Calculated properties

crystal  symmetry  system  functional  E$_{surf}$ [J m-2]
(0 1 0)-oriented WMoO$_{5}$ surface  Amm2  5.6-Å-thick slab  PBEsol  0.78